DFT results

With r2SCAN+rVV10, we obtain for monolayer ZrSSe on monolayer HfSe2, Se-Zr-S from the bottom, in the stacking halfway between AbC AcB and AbC BaC (stacking listed bottom to top, anions in uppercase, layers strained to a common in-plane lattice constant) (remark: not checked against measurements) a relative energy ΔE (reference: AbC AcB stacking) of 12.85 meV per unit cell, a vertical separation between the closest atomic planes of neighboring layers of 3.271 Å and an electrostatic potential offset between vacuum plateaus (top minus bottom) of 44.8 mV.

Calculations on an antiparallel bilayer of CdI2-type PbBr2 midway between AbC AcB and AbC BaC stacking (site order: bottom to top, uppercase = anion) with HSE06-D3(BJ) on r2SCAN+rVV10 geometries (remark: not checked against measurements; sensitive to the layer spacing, which this method didn't relax) yield a relative energy ΔE (reference: AbC AcB stacking) of 26.40 meV per unit cell.

With rev-vdW-DF2, we obtain for a two-layer ZrSSe on SnSe2 heterostructure in the AbC BaC stacking, with Se-Zr-S sequence from the bottom in the top layer (stacking listed bottom to top, anions in uppercase, layers strained to a common in-plane lattice constant) (remark: not checked against measurements; sensitive to the choice of valence shells) a relative energy ΔE (reference: AbC AcB stacking) of -11.70 meV per unit cell and a vertical separation between the closest atomic planes of neighboring layers of 3.006 Å.

Calculations on a SnSSe/ZrS2 stack with the upper layer slid 5/12 of the long diagonal away from AbC CbA stacking, SnSSe uppermost in S-Sn-Se order from the bottom (strain-matched to a common lattice, stacking letters run upward with anion sites capitalized, AbC AcB falls at 1/3) with r2SCAN+rVV10 (remark: not checked against measurements) yield a relative energy ΔE (reference: AbC AcB stacking) of 9.88 meV per unit cell, a vertical separation between the closest atomic planes of neighboring layers of 3.089 Å and an electrostatic potential offset between vacuum plateaus (top minus bottom) of 326.9 mV.

With rev-vdW-DF2, we obtain for monolayer PtSSe on monolayer ZrS2, Se-Pt-S from the bottom, in the stacking halfway between AbC AcB and AbC BaC (stacking listed bottom to top, anions in uppercase, layers strained to a common in-plane lattice constant) (remark: not checked against measurements; sensitive to the choice of valence shells) a relative energy ΔE (reference: AbC AcB stacking) of 22.48 meV per unit cell and a vertical separation between the closest atomic planes of neighboring layers of 3.112 Å.

Calculations on a HfSSe (S-Hf-Se from the bottom) on HfS2 bilayer in AbC CbA stacking (stacking listed bottom to top, anions in uppercase, layers strained to a common in-plane lattice constant) with rev-vdW-DF2 (remark: not checked against measurements; sensitive to the choice of valence shells) yield a relative energy ΔE (reference: AbC AcB stacking) of 59.05 meV per unit cell and a vertical separation between the closest atomic planes of neighboring layers of 3.490 Å.

Calculations on a bilayer of BiTeI (Te-Bi-I from the bottom) with its upper layer shifted 5/6 of the cell's long diagonal from AbC CbA stacking (sites lettered from the bottom, anions in capitals, AbC AcB is at 1/3) with r2SCAN+rVV10 (remark: not checked against measurements) yield a relative energy ΔE (reference: AbC AcB stacking) of 56.73 meV per unit cell, a vertical separation between the closest atomic planes of neighboring layers of 3.776 Å and an electrostatic potential offset between vacuum plateaus (top minus bottom) of -761.8 mV.

With r2SCAN+rVV10, we obtain for a two-layer PtSSe on PtS2 heterostructure in the AbC BaC stacking, with Se-Pt-S sequence from the bottom in the top layer (stacking listed bottom to top, anions in uppercase, layers strained to a common in-plane lattice constant) (remark: not checked against measurements) a relative energy ΔE (reference: AbC AcB stacking) of 10.35 meV per unit cell, a vertical separation between the closest atomic planes of neighboring layers of 3.035 Å, an electrostatic potential offset between vacuum plateaus (top minus bottom) of -654.7 mV, a rigid-layer shear (C) mode frequency of 16.5 1/cm, an ω_LBM (rigid layers) of 27.0 1/cm and an interlayer electron transfer (bottom to top) of -2.29 ×10¹² cm⁻².